Formula & Symmetry & System & Functional & Remark & Top optical phonon [cm-1] & measured \\
\hline
Si & Ia-3 & at 4.5 GPa & DFT-PBEsol & without LO-TO splitting & 492 & Si (diamond, Fd-3m) at ambient pressure: highest zone-centre phonon 15.56 THz (Raman spectroscopy) \\
monoclinic Pd$_2$ScCd$_2$ & C2/m & - & HSE12 & without LO-TO splitting & 217 & - \\
orthorhombic Rh$_5$Ta$_3$ & Cmmm & biaxially strained by +1.6% in the (001) plane & DFT (r2SCAN) & without LO-TO splitting & 206 & - \\
BiCuSeO & P4/nmm & - & DFT-PBEsol & without LO-TO splitting & 416 & - \\
tetragonal PdPtMn$_2$ & P4/mmm & - & DFT-PBEsol & not the ground state; without LO-TO splitting & 248 & - \\
tetragonal IrBa$_2$H$_5$ & I4mm & - & hybrid DFT (HSE06) & without LO-TO splitting & 1964 & - \\
orthorhombic InCuPt$_2$ & Cmmm & - & PET-MAD-S 1.6 (machine-learned potential) & without LO-TO splitting & 210 & - \\
CsCl-type ZnSc & - & - & DFT-PBEsol & without LO-TO splitting & 203 & - \\
LiKMoO4 & I-4 & on the lattice of LiAgMoO4 & DFT (r2SCAN) & without LO-TO splitting & 956 & - \\
D023 InPd$_3$ & - & uniaxial [001] strain of +1% & DFT-PBEsol & without LO-TO splitting & 207 & - \\
tetragonal Ga$_2$AgSc & P4/mmm & - & DFT (r2SCAN) & without LO-TO splitting & 245 & - \\
rhombohedral Al$_4$NiPtRh$_2$ & R$\bar{3}$m & [1$\bar{1}$00]–[0001] shear strain: +3% & DFT (r2SCAN) & without LO-TO splitting & 344 & - \\
trigonal Cd$_3$MgS$_3$Se & P3m1 & under an applied pressure of 1 GPa & r2SCAN+D4 & without LO-TO splitting & 332 & - \\
trigonal Si$_3$C & P$\bar{3}$m1 & uniaxial [11$\bar{2}$0] strain of +1% & CHGNet 0.3.0 (machine-learned potential) & doubtful: it relaxed to a cell whose proportions differ from the given one's by over 8%; without LO-TO splitting & 678 & - \\
cubic AlNi & P2$_1$3 & - & EAM (force field) & without LO-TO splitting & 311 & - \\
monoclinic ordered Na$_{0.4}$K$_{0.6}$Br & C2/m & cell parameters taken from Na$_2$Tl$_3$Br$_5$ & DFT-PBEsol & without LO-TO splitting & 150 & - \\
La2PdSi & Amm2 & - & DFT-PBEsol & without LO-TO splitting & 252 & - \\
orthorhombic Ge$_2$Sn$_4$SiC & Amm2 & uniaxial [100] strain of -0.8% & PET-MAD-S 1.6 (machine-learned potential) & without LO-TO splitting & 513 & - \\
trigonal CaSr$_2$Se$_3$ & P$\bar{3}$m1 & - & DFT (r2SCAN) & without LO-TO splitting & 232 & - \\
tetragonal Ru$_5$Ag$_2$ & I4/mmm & cell parameters taken from Ag$_2$Cu$_5$ & DFT (r2SCAN) & without LO-TO splitting & 305 & - \\
rhombohedral CrSrF$_6$ & R$\bar{3}$m & - & DFT-PBEsol & without LO-TO splitting & 617 & - \\
SbTe2 & C2/m & - & DFT-PBEsol & without LO-TO splitting & 156 & - \\
Fe2Co3Ni & P4mm & - & DFT (r2SCAN) & without LO-TO splitting & 302 & - \\
orthorhombic Ti$_2$SnO & Cmmm & - & DFT (LDA) & without LO-TO splitting & 559 & - \\